First-principles data

compound & symmetry & system & method & result & experiment \\
\hline
LaMnPtGe2 & I-4m2 & - & r2SCAN meta-GGA & net magnetization 0.00 μB per atom & - \\
C14H9I & Pnma & at 6 GPa & r²SCAN+D3(BJ) & conduction-band effective mass 0.71 m0 & - \\
Pb2SnZnS4 & Pm & - & r2SCAN meta-GGA & conduction-band effective mass 0.52 m0 & - \\
krypton (Kr) & Fm-3m & +3% biaxial strain in the (111) plane & SCAN & theoretical energy band gap 7.97 eV & unstrained Kr (solid): band gap 11.6 eV (direct) \\
Mg2Cu4SiGeS6Se2 & Cm & at 20 GPa & LAK & conduction-band effective mass 0.47 m0 & - \\
Co2NiSn & P4/mmm & - & PBEsol+SOC & electronic density of states near the Fermi level (within about 0.2 eV) 1.315 states/eV per atom; max. atomic spin moment m_s 1.010 Bohr magnetons; largest magnitude of the atomic orbital moment μ_L 0.061 Bohr magnetons & - \\
SrGeBr6 & R-3m & - & r2SCAN meta-GGA & elastic stiffness c11 7.21 GPa; elastic stiffness c12 3.16 GPa; elastic stiffness c13 8.66 GPa; elastic stiffness c33 50.74 GPa; elastic stiffness c44 5.89 GPa & - \\
ZnHg2SSe2 & P3m1 & at 1.5 GPa & r2SCAN meta-GGA & relative volume variation -1.911 % & - \\
Sr2SnPtO6 & Fm-3m & - & EV93 & strong-absorption onset (α = 10 μm⁻¹) 2.654 eV; R(589 nm) 19.92 %; n(589 nm) 2.606; absorption index k at 589 nm 0.119; n(193 nm) 1.799; absorption index k at 193 nm 0.786 & - \\
Ti3TaMn4 & Fmmm & - & DFT (PBEsol) & polycrystalline longitudinal elastic wave velocity v_l 6.218 km s⁻¹; aggregate shear-wave velocity V_S 3.237 km s⁻¹; θ_D from elastic constants 458.5 K & - \\
post-perovskite iron(III) oxide & - & +2.4% biaxial strain in the (010) plane & DFT (PBEsol) & net magnetization 1.20 μB per atom & unstrained Fe2O3 (maghemite): saturation moment per atom 0.472 μB (powder) \\
Au3Ag & I4/mmm & - & vdW-DF & electronic density of states near the Fermi level (within about 0.2 eV) 0.284 states/eV per atom; average Fermi velocity 12.43 10⁵ m/s; modulus of rigidity (Hill average) 22.78 GPa; isotropic Young's modulus in the Voigt–Reuss–Hill (VRH) scheme 63.66 GPa; elastic stiffness c11 119.6 GPa; elastic stiffness c12 94.52 GPa & - \\